crystal; symmetry; case; theory; remark; result
Mg2YCo2; I4/mmm; -; HSE; -; mean atomic volume 20.2 Å³ per atom
Y3Sc2InN6; C2/m; +1.2% uniaxial strain along [010]; GGA-PBEsol; -; "E(ε) − E(0) 1.626 meV/atom; uniaxial tensile stress (negative in compression) 3.264 GPa"
RhSc2AlS6; R-3; -; LDA; -; calculated band gap E_g 0.55 eV
HfMoSi2C4; P3m1; -1% (0001) biaxial strain; HSE03; -; calculated band gap E_g 0.00 eV
Sr2CuSn3; Cm; -; HSE; -; elastic Debye temperature θ_D 174.9 K
Mg3AlB8; P6/mmm; -; GGA-PBEsol; -; mean atomic volume 9.2 Å³ per atom
EuIr2Ge2; Fmmm; -; HSE; -; mean atomic volume 18.5 Å³ per atom
BeMg3Te4; P-43m; -; PBEsol+U+D3(BJ)-ATM; -; mean atomic volume 29.2 Å³ per atom
Ca4Fe; Pm-3m; -; GGA-PBEsol; -; magnetic moment per atom 0.37 μB/atom
VNb; P4/nmm; -; optPBE-vdW; -; mean atomic volume 15.9 Å³ per atom
Na2Pd3Se4; Fmmm; -; r²SCAN+rVV10; -; mean atomic volume 22.3 Å³ per atom
ScHfZr2; P4/mmm; -; GGA-PBEsol; -; elastic Debye temperature θ_D 275.7 K
Ag2LiSbTe4; I-42m; -; GGA-PBEsol; without LO-TO splitting; highest-frequency Γ mode without LO–TO splitting 298 cm⁻¹
Ir2Ni; P-3m1; under uniaxial strain of -1% in the [11-20] direction; r²SCAN; -; "a 2.680 Å; c-axis lattice parameter 6.368 Å; mass density 18.71 g/cm³; mean nearest-neighbour distance 2.577 Å; shortest center-to-vertex distance in the Ni coordination polyhedron 2.577 Å; maximum first-shell bond length around nickel 2.680 Å"
Ga2AlPSb2; P3m1; +2% biaxial strain in the (10-10) plane, other dimensions held; HSE; -; "E(ε) − E(0) 9.484 meV/atom; avg. in-plane stress (+ = tension) 2.771 GPa"
SrMgAsBr; P4/nmm; with the lattice vectors of BaMgAsBr; r²SCAN; -; "orientationally averaged electronic relative permittivity ε_r,∞ 6.270; n_∞ (orientational average) 2.504"